Simulation summary

a model fitted to full electron-phonon transport (PBEsol, on bands fitted to HSE06's, with spin-orbit coupling) gives AgAl3As2Se2 (P-4m2) a maximum p-type power factor (direction-averaged, from a model fitted to full matrix elements) of 8.4 μW/(cm K²).

a model fitted to full electron-phonon transport (PBEsol, on bands fitted to HSE06's) predicts that CaIn2P2 (P63/mmc) has a maximum p-type power factor (direction-averaged, from a model fitted to full matrix elements) of 8.1 μW/(cm K²) and an optimal orientation-averaged n-type S²σ from a model fitted to full e-ph matrix elements of 17 μW/(cm K²).

a model fitted to full electron-phonon transport (PBEsol, on bands fitted to HSE06's) predicts that hexagonal WS2 (tungsten sulfide) (P63/mmc) has a maximum p-type power factor (direction-averaged, from a model fitted to full matrix elements) of 51 μW/(cm K²).

a model fitted to full electron-phonon transport (PBEsol, on bands fitted to HSE06's) gives CsErO2 (P63/mmc) a maximum p-type power factor (direction-averaged, from a model fitted to full matrix elements) of 2.1 μW/(cm K²).

a model fitted to full electron-phonon transport (PBEsol, on bands fitted to HSE06's, with spin-orbit coupling) predicts that Ag2Cu2TiS4 (I-42m) (carriers: both) has a maximum p-type power factor (direction-averaged, from a model fitted to full matrix elements) of 7.2 μW/(cm K²).